Calculated properties

Formula, System, Functional, Remark, Bader charge of the reacting Pt atom at the transition state [e], Bader charge of the reacting Ru atom at the transition state [e]
bare Pt(111), "reaction Ru(dmpd)2 → Ru(dmpd)* + dmpd* (Ru(dmpd)2 = bis(2,4-dimethylpentadienyl)ruthenium), 1.07 nm² cell", r2SCAN+rVV10, an unconfirmed saddle; its electronic state is in doubt, 0.07, 0.74